Q: What does B3LYP-D4/C-PCM with 12 explicit outer waters give for the aqueous [Ir(NH3)4(H2O)2] complex with a net charge of +4 (spin-1/2 octahedral complex) (remark: a structure keeps a stray imaginary mode; a species often fell apart among outer waters)?
A: The number of hydrogen bonds donated to outer-sphere water molecules is 12 and the number of hydrogen bonds accepted from outer-sphere water molecules is 0.00.